LiLa2NbO6 (P21/c); DFT (r2SCAN); mean phonon frequency (Li) 304 cm-1; mean phonon frequency (La) 125 cm-1; mean phonon frequency (Nb) 252 cm-1; mean phonon frequency (O) 386 cm-1
SnGeO3 (R-3); r2SCAN+rVV10; mean phonon frequency (Sn) 138 cm-1; mean phonon frequency (Ge) 289 cm-1; mean phonon frequency (O) 483 cm-1
ZrCu2P2 (P-3m1); DFT (r2SCAN); mean phonon frequency (Zr) 152 cm-1; mean phonon frequency (Cu) 143 cm-1; mean phonon frequency (P) 313 cm-1
CuMgO2 (I41/amd); DFT (r2SCAN); mean phonon frequency (Cu) 195 cm-1; mean phonon frequency (Mg) 350 cm-1; mean phonon frequency (O) 410 cm-1
Na4CuAuAs2 (C2/m); DFT (r2SCAN); mean phonon frequency (Na) 145 cm-1; mean phonon frequency (Cu) 138 cm-1; mean phonon frequency (Au) 76 cm-1; mean phonon frequency (As) 145 cm-1
KAs4O6I (P6/mmm); r2SCAN+rVV10; mean phonon frequency (K) 88 cm-1; mean phonon frequency (As) 225 cm-1; mean phonon frequency (O) 443 cm-1; mean phonon frequency (I) 65 cm-1
Ga2CrSbO8 (Cmmm); r2SCAN+U; mean phonon frequency (Ga) 221 cm-1; mean phonon frequency (Cr) 330 cm-1; mean phonon frequency (Sb) 230 cm-1; mean phonon frequency (O) 478 cm-1
Li4Al3Ge3O12I (P-43n); DFT (r2SCAN); mean phonon frequency (Li) 349 cm-1; mean phonon frequency (Al) 486 cm-1; mean phonon frequency (Ge) 303 cm-1; mean phonon frequency (O) 496 cm-1; mean phonon frequency (I) 58 cm-1